Computed values

formula, case, functional, remark, result
the reaction CO2* → CO* + O* on Rh(211) precovered with 7.5 O per nm², 1.07 nm² cell, r²SCAN+rVV10//rev-vdW-DF2, not checked against measurements; the slab's lower magnetic state isn't used, reaction energy at infinite separation of the adsorbed species 0.42 eV
"amorphous multicomponent oxide with In, Ga and Zn cations in a mole ratio of 2:1:3", "In atom (with a share of the trapped electrons; neighbours O at 2.15, 2.24, 2.32 and 2.34 Å; nearest metal In at 3.35 Å; 1.91 Å from the defect) at an O vacancy (charge 0; the missing O was bonded to 3 In and 1 Zn; nearest metals In at 1.9 Å, Zn at 2.3 Å, In at 2.4 Å, In at 2.5 Å and Zn at 2.8 Å)", r²SCAN, a learned potential made the glass; it may ionize in a larger cell, s-electron gain inside the atomic sphere vs. the same atom with no defect 0.15
monoclinic HfO2(001) film with Ti3AlC(001) top and bottom electrodes, O atom (bonded to 3 Hf at 2.06 to 2.36 Å and 1 Ti at 2.26 Å; 3.9 Å from the defect's centre; 3.1 Å into the monoclinic HfO2(001) from the electrode's outer plane) at Cl on C's site (0.8 Å into the electrode from the electrode's outer plane) in a stack, PBEsol ΔSCF on r²SCAN geometries, atoms' shifts narrowly missed their lab check; one small model of the interface; includes a wider rearrangement of the stack; the stack's own moments are left out; the oxide's binding energies are probably too high, "O 1s core-electron binding energy (CEBE) from the Fermi level, with one-line calibration to experiment 531.64 eV"
amorphous-phase Hf2Si2O5N2, "one N2 molecule, at one cell's bottleneck, in a ring of 4 Hf, 2 Si, 1 N and 5 O atoms, centred 1.08 Å from the nearest atom of the undisturbed glass, closest contact N to O 2.35 Å", r²SCAN on r²SCAN+rVV10 geometries, "not checked against measurements; a learned potential made the glass; bonds of the glass change; for the intact gas, which may also react with the glass; the barrier is only a lower bound for its path", "activation energy for permeation, from the gas phase to the top of the easiest path through the glass 4.09 eV; bottleneck energy of the easiest diffusion path through the glass, relative to the most stable site 4.34 eV"
amorphous InGaZnO4 with 6.9 OH/nm², "band of the O-H stretch of OH bonded to Ga and In (one mode per cell) at the reacting site before the step O-H* + ZnEt2 → O-ZnEt* + C2H6, cell area 1.2 nm²", rev-vdW-DF2, "not checked against measurements; one small patch, and a learned potential made the glass", infrared band strength per cell for out-of-plane polarisation 25 km/mol
GaN, "V_Ga-Ca_Ga associate, net magnetization 2 μB (q = -2), 1 μB (q = -3)", HISS, one charge is never the lowest (negative U); the pair isn't bound at some charges; such values missed their lab check, "photon energy of vertical emission on electron capture at charge -2, if radiative 0.84 eV; vertical excitation energy from the defect level to the CBM, initial charge state -3 2.26 eV; vertical emission energy for recombination of a valence band hole with the defect in charge state -3 1.79 eV; vertical photoionisation energy for hole release from charge state -2 3.21 eV"
amorphous In-Ga-Zn oxide (In:Ga:Zn = 4:1:1), "In atom (bonded to 5 O; 3.03 Å from the defect) at interstitial H (charge -1; as a hydroxyl; nearest metals Zn at 2.3 Å, In at 2.6 Å, In at 2.6 Å, Zn at 2.9 Å and In at 3.0 Å)", r²SCAN, "such values missed their lab check, which had only other elements; a learned potential made the glass; it may ionize in a larger cell; metals trap two of the electrons, and in HSE06 such forms are almost never as stable as charge +1", ¹¹⁵In quadrupolar coupling constant C_Q 412 MHz; quadrupolar asymmetry parameter η_Q 0.24
Cl-Si(100)(2×1) with one Si-Cl bond on each dimer atom, "one impact of a neutral 25 eV Xe atom, normal-incidence trajectory, lateral offset 1.91 Å from Si (1.2 Å below top) and 0.14 Å from Si (2.5 Å below top), T = 0 K, depths from the top host atom (positive into the slab)", r²SCAN molecular dynamics, "one trajectory, not a mean", distance between the projectile and the closest atom at time 67.8 fs 3.10 Å; distance between the projectile and the closest atom at time 79.7 fs 2.66 Å; distance between the projectile and the closest atom at time 95.3 fs 2.38 Å; distance between the projectile and the closest atom at time 134.3 fs 2.51 Å; distance between the projectile and the closest atom at time 282.7 fs 2.49 Å; distance between the projectile and the closest atom at time 408.7 fs 2.72 Å